DFT results

* N_2O≡Si• dangling bond with added H, near the Si2N2O/Si(001) interface, 3.4 Å into the amorphous Si2N2O from interface 2: r2SCAN (remark: one site in one model; a lower structure may be missing; a form with H as a separate proton is probably lower; not checked against measurements) energy gained by binding H, relative to interstitial H 4.5 Å into a-Si2N2O, for E_F at the Si valence-band edge -1.04 eV